DFT results

- ordered LiGaSe1.5Te0.5 (space group #156), on the lattice of In2Ga2Se3Te: hybrid DFT (HSE06) calculated band gap 0.0 eV
- tetragonal CaTiO3 (space group I4/mcm), +2.4% biaxial strain in the (001) plane: SevenNet-l3i5 (machine-learned potential) energy relative to the unstrained cell 11.59 meV/atom, mean in-plane stress, positive in tension 6.576 GPa
- K2CaC2O6 (space group R-3m): DFT (PBE) (remark: doubtful) hole mass (harmonic mean over directions) 2.375 m_e
- Bi3SbTe6, two-dimensional crystal: DFT-LDA electron affinity 4.4 eV